[r2SCAN+SOC] In2Se2S in #12, valence-band holes: Seebeck coefficient at 900 K (doping 1e+18 per cm³) = 763 μV/K, Seebeck coefficient at 900 K (doping 1e+19 per cm³) = 565 μV/K, Seebeck coefficient at 900 K (doping 1e+20 per cm³) = 367 μV/K, Seebeck coefficient at 900 K (doping 1e+21 per cm³) = 173 μV/K
[PBEsol+U] Ca2CoReO6 in #14: highest polar longitudinal frequency = 706 cm-1
[r2SCAN+SOC] ScInS3 in #36, CB electrons: Seebeck coefficient at 300 K (doping 1e+18 per cm³) = -637 μV/K, Seebeck coefficient at 300 K (doping 1e+19 per cm³) = -440 μV/K, Seebeck coefficient at 300 K (doping 1e+20 per cm³) = -255 μV/K, Seebeck coefficient at 300 K (doping 1e+21 per cm³) = -93 μV/K
[r2SCAN+U and HSE06] ZnMnO(PO4) in #15: highest polar longitudinal frequency = 1142 cm-1